r2SCAN+rVV10//rev-vdW-DF2 run on reaction Ni(CH2CHCH2)2* → Ni(CH2CHCH2)* + CH2CHCH2* on the Ni/Si termination of NiSi(111) precovered by Cl at 5.2 per nm², 1.16 nm² cell (remark: the same calculation in rev-vdW-DF2 missed its lab check on clean surfaces' barriers; the layer rearranges into a higher form than its reference, and a lower one may exist; the search may have missed a lower arrangement of the layer) finished: activation barrier from the adsorbed reactant = 0.17 eV, energy of the transition state relative to the gas-phase reactant = -1.78 eV
HSE06 on r2SCAN geometries run on amorphous 2:1:3 indium-gallium-zinc oxide, O atom (bonded to 4 Zn; 3.36 Å from the defect) at interstitial H (charge -1; as a hydroxyl; nearest metals Zn at 2.5 Å, In at 2.7 Å, Zn at 2.7 Å, Zn at 2.8 Å and In at 3.1 Å) (remark: such values missed their lab check; a learned potential made the glass; metals trap two of the electrons, and in HSE06 such forms are almost never as stable as charge +1; includes a lasting rearrangement of the glass) finished: quadrupole coupling C_Q of ¹⁷O = 1.44 MHz